DFT results

We ran r2SCAN+rVV10 on the reaction Mg-O-H* + TiCl4 → Mg-O-TiCl3* + HCl (next cycle's ligand exchange; following O-H* + MgCp2 → O-Mg(C5H5)* + CpH and then O-Mg(C5H5)* + H2O → O-Mg(OH)* + CpH; the grafted Mg is bonded to two O and one OH of the surface) on α-cristobalite SiO2(101) with 4.9 single silanols per nm² (1.63 nm² cell) (remark: this method missed its lab check on barriers; the reference surface relaxed to a lower form; the starting fragment isn't quite the equation's) and found that its ETS relative to the separated reactants is -0.61 eV and its reverse barrier height measured from the adsorbed product state is 0.27 eV.
When an O atom (bonded to H and C; donating an H bond to O) of intact adsorbed acetylacetone (enol) on hydroxylated monoclinic HfO2(001), with 7.6 bridging OH per nm² (coverage 0.95 per nm²) is calculated with PBEsol ΔSCF on r2SCAN+rVV10 geometries (remark: not checked against measurements; at best metastable, as a reacted form is lower), the O 1s binding energy shift referenced to the O bonded to H and C in gas-phase Hacac is -0.74 eV.